Simulation summary

At the r2SCAN-D4//ωB97X-D3(BJ) level, gaseous (SiH3)2O (name: disiloxane) (remark: not checked against measurements) shows a vertical ionization energy of 10.54 eV and an adiabatic ionization energy of 10.23 eV.

According to HSE06 on r2SCAN geometries, an O atom (bonded to 3 In and 1 Zn; 2.56 Å from the defect) at an O vacancy holding one H (charge -1; as H on metal; the missing O was bonded to 2 In and 1 Ga; nearest metals Zn at 1.5 Å, In at 1.9 Å, Zn at 2.1 Å, Zn at 2.6 Å and Ga at 3.0 Å) in a-InGaZnO4 (cooling rate 270 K/ps) (remark: such values missed their lab check; a learned potential made the glass; metals trap two of the electrons, and in HSE06 such forms are almost never as stable as charge +1; includes a lasting rearrangement of the glass) has a quadrupole coupling C_Q of ¹⁷O of 1.49 MHz.

According to r2SCAN+rVV10 with HSE06 band edges, a Sn dopant on a Te site in α-diarsenic tritelluride (Wyckoff letter i, multiplicity 4, bonded to 3 As, mean bond length 2.80 Å) (remark: a further charge may be stable; a charge may not be stable; this method missed its lab check) has a lowest stable charge of -2 e.

According to rev-vdW-DF2, Rh(CH2CHCH)(a) → Rh(a) + CH2CHCH(a) on the (211) face of rhodium (remark: this method puts whole depositions too far uphill) has a reaction energy (each species adsorbed separately) of 0.17 eV.

According to rev-vdW-DF2, the fragmentation of surface-bound SiCl2CH3 into surface-bound CH3 and SiCl2 on the Si-terminated (021) plane of C49-type TiSi2 (a shortest, b longest) (remark: this method missed its lab check) has an activation barrier from the adsorbed reactant of 1.26 eV.

At the r2SCAN+rVV10 level, polar o-ZrO2 with 12.5% of the cations replaced by La and 3.12% of the O sites left vacant as compensation (fully relaxed Zr28La4O62 supercell, one special quasi-random structure) (remark: not checked against measurements; the polar phase is strongly distorted) shows a mean optical permittivity of 4.94.

At the r2SCAN + T-matrix and Boltzmann transport level, a substitutional Sn impurity in diamond (carbon) (charge state q = 0) (remark: this method missed its lab check; rough, as it's largely extrapolated to long waves) shows a lattice thermal conductivity at 300 K (1e21 defects/cm³) of 111 W/(m K).

At the rev-vdW-DF2 with HSE06 band edges level, a Co dopant on a Ga site in gallium(III) antimonide (μ_i = μ_i(pure element) for every species) (remark: an unsure finite-size correction; not checked against measurements) shows a formation energy with Fermi level in mid gap of 1.38 eV and a most stable charge with Fermi level in mid gap of -1 e.

At the PBEsol on r2SCAN+rVV10 geometries level, the (11-20)-oriented 180° domain wall in Zn0.833Ca0.167O with the wurtzite structure (armchair IDB, one random alloy configuration, 240 sites) (remark: not checked against measurements) shows a wall energy of 156 mJ/m² and a mean barrier for the wall to move one step, held flat of 106 mJ/m².

According to r2SCAN+SOC, Ga3Hf2 [Fdd2] (r2SCAN-relaxed structure, c < a < b) has a mean Fermi velocity of 4.71 ×10⁵ m/s.

According to transition-state theory with Eckart tunneling on ωB97M-V//ωB97X-D3(BJ), the homogeneous gas-phase protolytic reaction between HfCl4 and CH3OH producing Hf(CH3O)Cl3 and HCl (remark: this method missed its lab check on rates) has a log10 of the rate constant in cm³ molecule⁻¹ s⁻¹ (100 °C, high-pressure limit) of -13.8, a log10 of the rate constant in cm³ molecule⁻¹ s⁻¹ (200 °C, high-pressure limit) of -13.8, a log10 of the rate constant in cm³ molecule⁻¹ s⁻¹ (300 °C, high-pressure limit) of -13.7 and a log10 of the rate constant in cm³ molecule⁻¹ s⁻¹ (400 °C, high-pressure limit) of -13.7.

According to HSE06-D3(BJ)//r2SCAN+rVV10, the reaction Mo(CO)6 → Mo(CO)5* + CO on 4H-SiC(0001), with one H on each top Si atom (0.98 nm² cell) (remark: r2SCAN+rVV10 missed its lab check on barriers; on the hexagonally stacked one of this polytype's two terraces; the saddle may be that of another motion) has an activation barrier (from the adsorbed state) of 1.47 eV and a transition-state energy (relative to the separated reactants) of 1.04 eV.

According to r2SCAN+rVV10, layered hexagonal (held flat) GaN with Zn on 25% of the cation sites and Zr on 25% of the cation sites (stress-free, one quasi-random Ga24Zn12Zr12N48 cell) has a volume per cation site of 24.11 Å³ and a c/a ratio of 1.359.

According to r2SCAN ΔSCF on r2SCAN+rVV10 geometries, a Cl atom (bonded to Al; accepting an H bond from O) of intact adsorbed AlMe2Cl on (111) face of TiN with a full O adlayer, one-third H-capped, occupying the positions of the missing next N layer (surface coverage 1.08 nm⁻²) (remark: its lab check passed, but had no case like this; an idealized termination; the hole is probably overscreened in this small cell) has a core-level Cl 2p3/2 binding energy (from the Fermi level, calibrated to one measured line) of 199.11 eV.

According to DFT-HSE06, a Hf dopant on a Mo site in 3R-moly disulfide [R3m] has a zero phonon line (electron capture at charge -1) of 0.79 eV, a relaxation energy (electron capture at charge -1) of 0.03 eV, an emission peak if radiative (electron capture at charge -1) of 0.76 eV and an emission width at 300 K (electron capture at charge -1) of 0.09 eV.

At the DFT-HSE06 level, Ge on Si's site next to a vacancy of Si in diamond cubic Si [Fd-3m] (in its lowest form at each charge) shows a lowest principal value of the elastic dipole (positive if it expands the crystal) (charge +1, Fermi level at the valence band top) of -11.3 eV, a middle principal value of the elastic dipole (positive if it expands the crystal) (charge +1, Fermi level at the valence band top) of -4.5 eV and a highest principal value of the elastic dipole (positive if it expands the crystal) (charge +1, Fermi level at the valence band top) of 1.7 eV.